Calculations on the CCH2CHCCCHCHC/Ir(100) adsorption system with rev-vdW-DF2 yield a closest C(ads)–Ir(surf) contact of 1.86 Å and a max. C-C bond length (adsorbate) of 1.53 Å.